First-principles data

Formula	Symmetry	Theory	Result
LiPaTiS4	Imma, orthorhombic	r²SCAN	site moments (Pa) 0.53 μB; site moments (Ti) 1.01 μB
HfCo2Pd	P4/mmm	r²SCAN	site moments (Hf) -0.28 μB; site moments (Co) 1.34 μB; site moments (Pd) -0.05 μB
Sc4GaBiO	Cmcm	r²SCAN	site moments (Ga) -0.05 μB
Ba2SrMg	P4/mmm, tetragonal	r²SCAN	site moments (Mg) 0.11 μB